Crystal	Symmetry	Case	Theory	Remark	Result	measured
Sc2AuGa3	P3m1	(11-20) surface, 8.6 Å film	AM05	doubtful: it includes the strain energy of another functional's geometry	surface energy γ 1.54 J/m²	-
AlCu5Co	I4mm	-	HSE	-	mean density of states in a window of roughly ±0.2 eV centred on E_F 0.247 states/eV per atom; electron spin polarization in an energy window around E_F -9.37 %; largest atomic spin magnetic moment 2.218 Bohr magnetons	-
SnZrS2Se2	C2/m	point defect Bi_Se (next to 1 Sn and 2 Zr), 1 in 8	rVV10	-	mean density of states in a window of roughly ±0.4 eV centred on E_F 0.230 states/eV per atom	-
Cd5Hg2Te7	Cm	Se substituting for Te (site 3 of 7), 1 in 21	HISS	-	computed largest energy gap near the Fermi level 1.115 eV; computed electronic gap between occupied and empty levels 1.115 eV	-
ordered In0.8Al0.2P0.4Sb0.6	C2	-	r²SCAN	-	lattice parameter a 13.73 angstrom; unit-cell parameter b 6.215 angstrom; unit-cell edge length c 9.774 angstrom; mass density 5.100 g/cm3; mean nearest-neighbor separation 2.570 angstrom; conventional-cell β 134.5 deg	-
SnSi5C6	Cm	-	r²SCAN	-	lattice parameter a 11.72 angstrom; unit-cell parameter b 3.150 angstrom; unit-cell edge length c 7.559 angstrom	-
VIr2Zn	P4/mmm	(110) surface, 9.9 Å film	HSE	doubtful: it includes the strain energy of another functional's geometry	surface energy γ 2.57 J/m²	-
ordered Mg0.75Cd0.25HfBi	Amm2	-	r²SCAN	-	mass density 9.892 g/cm3; mean nearest-neighbor separation 3.035 angstrom; unit-cell edge length c 14.95 angstrom; average distance between Mg and its 9 nearest neighbours 3.127 angstrom; average distance between Cd and its 9 nearest neighbours 3.103 angstrom	-
Pb2SrTe3	Immm	-	GGA-PBEsol	-	B_0 41 GPa	-
PtHf3S8	P2/m	isolated sheet, 1 layer	HSE12	-	E_vac − E_VBM 6.99 eV	-
BiHgRbBr6	P312	(11-20) facet, 14.6 Å film	HSEsol	-	CBM depth below vacuum 3.84 eV	-
Rh2Mo	Pnma	(001) facet, 8.2 Å film	HSE	doubtful: it includes the strain energy of another functional's geometry	surface energy γ 2.99 J/m²	-
Ni4PdW	F-43m	point defect Ni_Pd^{×}, 24-atom cell	r2SCAN+rVV10	-	mean density of states in a window of roughly ±0.4 eV centred on E_F 0.805 states/eV per atom	-
GaSb	P42/mnm	(001) facet, 6.5 Å film	HSE	-	computed minimum direct band gap 0.828 eV	bulk GaSb (sphalerite, F-43m): band gap 0.7 eV
Cu4Au	I4/m	-	PET-OMat-S (machine-learned potential)	-	elastic stiffness c44 57.47 GPa; VRH Poisson's ratio 0.387; longitudinal wave velocity of the polycrystalline aggregate 4.025 km s⁻¹; transverse sound velocity v_t of the polycrystalline aggregate 1.728 km s⁻¹; elastic Debye temperature θ_D 246.7 K	-
H2MnAsO5	C2/c	-	vdW-DF2	not the ground state	computed largest energy gap near the Fermi level 0.785 eV; computed electronic gap between occupied and empty levels 0.785 eV	-
InGeTe3	P-31m	isolated sheet, 1 layer	SG4	-	CBM depth below vacuum 4.19 eV	-
AgF3	Im-3	neutral F vacancy, 32-atom cell, F-rich	GGA-PBEsol	-	defect formation enthalpy ΔH_f 1.46 eV	-
alpha-IrV	-	(100) facet, 8.6 Å film	HSE12s	-	mean density of states in a window of roughly ±0.2 eV centred on E_F 0.697 states/eV per atom	-
Ruddlesden-Popper ZrBa2O4	I4/mmm	point defect Ti_Zr, 1 in 5	HSE	-	computed largest energy gap near the Fermi level 4.219 eV; computed electronic gap between occupied and empty levels 4.219 eV	-
CaCuBN	P4/nmm	-	r²SCAN	-	mean density of states in a window of roughly ±0.4 eV centred on E_F 0.250 states/eV per atom	-
SnTiS2Se2	P-3m1	point defect Vac_Ti^{×}, 54-atom cell, from the pure elements	rVV10	-	defect formation enthalpy ΔH_f 5.91 eV	-
GdCuO3	R-3c	Cd substituting for Cu, 1 in 8	r²SCAN	doubtful	largest atomic spin magnetic moment 6.921 Bohr magnetons	-
AlZn2Au2	P2/c	point defect Si_Al, 1 in 6	r²SCAN	-	lattice parameter a 4.396 angstrom; unit-cell parameter b 9.008 angstrom; unit-cell edge length c 6.331 angstrom; average nearest-neighbor distance at the 12-coordinate dopant site 2.918 angstrom; per-atom volume change ΔV/V_0 0.133 %	-
Ni9Ca2Sr	R-3m	-	SOGGA11	-	magnetic moment 0.18 Bohr magnetons per atom	-
PtZr6Ge2	P31m	point defect Pt_Ge^{×}, 27-atom cell, from the pure elements	r²SCAN	-	defect formation enthalpy ΔH_f 0.54 eV	-
ZrSc2O	Cmmm	-	r²SCAN	-	formation energy -1.60 eV/atom	-
ScSeS	P21	-	HSE	doubtful: the cell's symmetry or starting geometry may have kept it from a lower structure	computed band-gap energy 1.49 eV	-
Pd	Fm-3m	point defect Ca_Pd, 1 in 27	MS-PBEl	-	mean density of states in a window of roughly ±0.4 eV centred on E_F 1.506 states/eV per atom	-
SnGa2Y3Ge	Cm	-	BEEF-vdW	-	formation energy -0.68 eV/atom	-
Ni4CoFe	Pmm2	(110) facet, 8.0 Å film	GGA-PBEsol	-	magnetic moment 1.17 Bohr magnetons per atom	-
HgMnRb2Cl6	R-3	-	r2SCAN+rVV10	not the ground state; doubtful: it includes the strain energy of another functional's geometry	formation energy -1.71 eV/atom	-